First-principles data

At the rVV10 level, Cr on the Sn site (CrSn) (site 2 of 2) in Hf<sub>3</sub>Sn<sub>2</sub>S<sub>5</sub>Se<sub>5</sub> [P3m1] (on 1 of 6 sublattice sites) shows a substitution energy E<sub>sub</sub> of -0.17 eV.
At the PBEsol level, Ag on the Mg site (AgMg) in Mg<sub>2</sub>Sc<sub>3</sub>Cu [P4/mmm] (on 1 of 8 sublattice sites) shows a substitution energy E<sub>sub</sub> of -0.40 eV.
According to vdW-DF-cx, Si on the Ga site (SiGa) in ordered Ga<sub>0.25</sub>Al<sub>0.75</sub>Sb [Pm] (on 1 of 4 sublattice sites) (remark: doubtful: it includes the strain energy of another functional's geometry) has a substitution energy E<sub>sub</sub> of 1.36 eV.
At the r2SCAN level, Pb substituting for Sn (8-fold site) in La2Rh4AgSn3 [C222] (1 in 9) shows a substitution energy E<sub>sub</sub> of 0.55 eV.
According to LDA, Bi on the Ta site (BiTa) (site 1 of 3) in Hf<sub>3</sub>Ta<sub>4</sub>NbC<sub>8</sub> [P2/m] (on 1 of 8 sublattice sites) (remark: doubtful: it includes the strain energy of another functional's geometry) has a substitution energy E<sub>sub</sub> of 7.84 eV.
At the r2SCAN level, Cd on the Al site (CdAl) in Sc<sub>3</sub>CoAl<sub>3</sub>Sn<sub>2</sub> [P31m] (on 1 of 9 sublattice sites) shows a substitution energy E<sub>sub</sub> of 0.66 eV.
According to r2SCAN, Al on the Mn site (AlMn) (4-fold site) in CuMn<sub>5</sub>S<sub>8</sub> [I-4m2] (on 1 of 10 sublattice sites) (remark: doubtful) has a substitution energy E<sub>sub</sub> of -0.77 eV.
At the MS-B86bl level, Al on the As site (AlAs) (next to 3 Pd and 6 Y) in YPdAs [P31m] (on 1 of 9 sublattice sites) (remark: doubtful: it includes the strain energy of another functional's geometry) shows a substitution energy E<sub>sub</sub> of 2.19 eV.
According to rMS-RPBEl, Cu on the Ag site (CuAg) in K<sub>2</sub>AuAgO<sub>4</sub> [Pm] (on 1 of 4 sublattice sites) (remark: doubtful: it includes the strain energy of another functional's geometry) has a substitution energy E<sub>sub</sub> of -1.06 eV.
At the r2SCAN level, Ni on the Cu site (NiCu) in KCuS [Pnma] (on 1 of 8 sublattice sites) shows a substitution energy E<sub>sub</sub> of 0.60 eV.
At the MACE-MPA-0 (machine-learned potential) level, Ge on the Sb site (GeSb) in Y<sub>2</sub>Pd<sub>6</sub>Sb<sub>3</sub> [P31m] (on 1 of 9 sublattice sites) shows a substitution energy E<sub>sub</sub> of -0.21 eV.
According to PET-OMAD-S (machine-learned potential), Cd on the Sn site (CdSn) in La<sub>3</sub>Y<sub>2</sub>Sn<sub>3</sub> [P6<sub>3</sub>/mcm] (on 1 of 12 sublattice sites) has a substitution energy E<sub>sub</sub> of 1.42 eV.
According to r2SCAN, Cr substituting for Ge in MnCo2Ge [Fm-3m] (1 in 8) (remark: doubtful: it includes the strain energy of another functional's geometry) has a substitution energy E<sub>sub</sub> of 1.47 eV.
At the HSE06 level, Al on the Sn site (AlSn) in L12 Pt<sub>3</sub>Sn [Pm-3m] (on 1 of 8 sublattice sites) (remark: doubtful: it includes the strain energy of another functional's geometry) shows a substitution energy E<sub>sub</sub> of -1.17 eV.
At the MACE-MPA-0 (machine-learned potential) level, Co on the Ru site (CoRu) (next to 11 Cu and 1 Ru) in Ru<sub>3</sub>Cu<sub>8</sub> [C2/m] (on 1 of 9 sublattice sites) shows a substitution energy E<sub>sub</sub> of -0.35 eV.
At the PBEsol level, Sb on the Te site (SbTe) (site 2 of 4) in a sheet of TaMoTe<sub>4</sub> (on 1 of 24 sublattice sites) shows a substitution energy E<sub>sub</sub> of 0.97 eV.